First-principles data

r2SCAN run on InGaZnO₄ in the amorphous state, 12 non-hydroxyl O atoms (those within 4 Å of the defect) at interstitial H (charge +1; as a hydroxyl; nearest metals Ga at 2.5 Å, Zn at 2.5 Å, Zn at 2.7 Å, Ga at 2.8 Å and Ga at 3.0 Å) (remark: not checked against measurements; a learned potential made the glass; includes a lasting rearrangement of the glass; without the cell's charged background, about 0.2 eV higher per unit of positive charge) finished: mean O 1s binding energy shift in the initial-state approximation, relative to the same atoms without the defect = 0.08 eV